Computed values

Compound & Space group & System & Method & Remark & Result \\
\hline
Fe$_{3}$Co$_{4}$ & R$\bar{3}$m, rhombohedral & neutral vacancy on the Co sublattice (site 1 of 2), 28-atom supercell & DFT-r2SCAN & - & density of states within about 0.4 eV of the Fermi level 0.472 states/eV per atom; spin polarisation near the Fermi level -45.43 %; net spin moment of the cell 60.97 μB; largest spin moment on one atom 2.977 μB \\
Zr$_{3}$VC$_{2}$ & P6$_{3}$/mmc, hexagonal & neutral vacancy on the C sublattice, 36-atom supercell & DFT-r2SCAN & not the ground state; doubtful: the cells may differ in a second way, such as a distortion that only some of them made, so their differences needn't come from the stated change & density of states within about 0.4 eV of the Fermi level 0.604 states/eV per atom; spin polarisation near the Fermi level -10.38 %; net spin moment of the cell 9.826 μB; largest spin moment on one atom 1.916 μB \\
SrLaTeSe & R3m, rhombohedral & neutral antisite Se on the Te sublattice, 28-atom supercell & DFT-PBEsol & - & density of states within about 0.4 eV of the Fermi level 0.473 states/eV per atom \\
Zr$_{3}$NbC$_{2}$N$_{2}$ & R$\bar{3}$m, rhombohedral & substitutional Mo on the Nb site, substitution level 1/4 & DFT-r2SCAN & - & density of states within about 0.4 eV of the Fermi level 0.302 states/eV per atom \\
ZrW$_{2}$MoSe$_{5}$S$_{3}$ & Pm, monoclinic & - & GAM & - & density of states within about 0.4 eV of the Fermi level 0.326 states/eV per atom \\
Ru$_{3}$CoNi$_{2}$Al$_{6}$ & I4/mmm, tetragonal & - & LAK & - & density of states within about 0.4 eV of the Fermi level 0.217 states/eV per atom \\
Hf$_{2}$TaGe$_{6}$ & C222, orthorhombic & - & r2SCAN+SOC & - & density of states within about 0.4 eV of the Fermi level 0.279 states/eV per atom \\
Ti3AlC2 & P63/mmc & P substituting for C, 1 in 16 & optB88-vdW & - & density of states within about 0.4 eV of the Fermi level 0.351 states/eV per atom \\
FeZrAs$_{2}$ & P4/nmm, tetragonal & neutral antisite Zr on the Fe sublattice, 32-atom supercell & DFT-r2SCAN & - & density of states within about 0.4 eV of the Fermi level 0.581 states/eV per atom \\
NbMo5Pt2 & P-4m2 & Pd substituting for Pt, 1 in 8 & TM & - & density of states within about 0.4 eV of the Fermi level 1.060 states/eV per atom \\
PtPd$_{8}$Sn$_{2}$ & Immm, orthorhombic & - & r2SCAN+SOC & - & density of states within about 0.4 eV of the Fermi level 0.549 states/eV per atom \\
TiNbCo5Al & P4/mmm & neutral Ti vacancy, 32-atom cell & GAM & - & density of states within about 0.4 eV of the Fermi level 0.745 states/eV per atom; spin polarisation near the Fermi level -58.70 %; net spin moment of the cell 7.135 μB; largest spin moment on one atom 1.318 μB \\